As2 Au4 P1 Pb2 Sb1 (space group Cm); TPSS; density of states within about 0.4 eV of the Fermi energy: 0.367 states/eV per atom